Calculated properties

rev-vdW-DF2 run on SiH3SiH2SiH2* → SiH3SiH2* + SiH2* over the Si-terminated (011) facet of PtSi (b < a < c) finished: dTS(Si–Si) of the breaking bond = 2.59 angstrom, rigid-slab imaginary frequency at the first-order saddle point, given as a positive number = 105 cm-1, net Bader charge on the adsorbate in the activated complex = 0.40 e, E_ZPE(TS) − E_ZPE(IS) = -0.04 eV
rev-vdW-DF2 run on reaction SiH2SiH2* → 2 SiH2* on Mo/Si-terminated tetragonal MoSi2(110) finished: dTS(Si–Si) of the breaking bond = 3.24 angstrom, rigid-slab imaginary frequency at the first-order saddle point, given as a positive number = 113 cm-1, net Bader charge on the adsorbate in the activated complex = -0.53 e, E_ZPE(TS) − E_ZPE(IS) = -0.04 eV
rev-vdW-DF2 run on the reaction SiH3SiHSiH3* → SiH3SiH* + SiH3* on Ni/Si-terminated NiSi(111) (remark: an earlier saddle may be higher) finished: dTS(Si–Si) of the breaking bond = 3.07 angstrom, rigid-slab imaginary frequency at the first-order saddle point, given as a positive number = 36 cm-1, net Bader charge on the adsorbate in the activated complex = 0.27 e, E_ZPE(TS) − E_ZPE(IS) = -0.04 eV
rev-vdW-DF2 run on the reaction Si2H6* → 2 SiH3* on Si-terminated CoSi2(111) precovered with 1.8 PF3 per nm², 1.12 nm² cell finished: dTS(Si–Si) of the breaking bond = 2.60 angstrom, rigid-slab imaginary frequency at the first-order saddle point, given as a positive number = 164 cm-1, net Bader charge on the adsorbate in the activated complex = 0.12 e, E_ZPE(TS) − E_ZPE(IS) = 0.00 eV